First-principles data

r2SCAN+rVV10 predicts that YbSBr in Pmmn has an energy of formation of -1.98 eV per atom. r2SCAN predicts that LuNbN₂ in P6₃/mmc has an energy of formation of -1.74 eV per atom. PBE predicts that Mn2Si in P-3m1 has an energy of formation of -0.31 eV per atom. r2SCAN gives NbVP2S6 in C2 an energy of formation of -0.69 eV per atom. HSEsol gives barium titanium sulfide in P6₃mc an energy of formation of -1.90 eV per atom. PBEsol predicts that Tl₅AsS₄ in Cm has an energy of formation of -0.27 eV per atom. Experiment gives B3O3F3 (phase not stated) a formation enthalpy of -2454 kJ/mol (298.15 K, solution calorimetry). r2SCAN+D4 predicts that boron oxyfluoride in Pnma has an energy of formation of -2.76 eV per atom. r2SCAN+U gives Bi2FeO2F4 in P21/c an energy of formation of -2.18 eV per atom. r2SCAN+rVV10 predicts that B₃O₄F in Cmc2₁ (ISPIN = 1) has an energy of formation of -2.62 eV per atom. Measurements on SrMoO4 (I41/a) find a formation enthalpy of -371.3 kcal/mol (298 K). PBE gives strontium molybdate in I4₁/amd an energy of formation of -2.57 eV per atom. HSE06 predicts that Ba₂PbWO₆ in I4/m has an energy of formation of -2.33 eV per atom. r2SCAN+U gives EuCr₂O₄ in P2₁/m an energy of formation of -2.65 eV per atom. r2SCAN predicts that LiLaMn5Ge4 in Cmmm has an energy of formation of -0.38 eV per atom. r2SCAN+rVV10 predicts that RbAgAl₂S₄ in I4̄ has an energy of formation of -1.10 eV per atom. PBE gives NaYO2 in R-3m an energy of formation of -2.79 eV per atom. PBE gives LiB2H7 in I-4 an energy of formation of -0.20 eV per atom.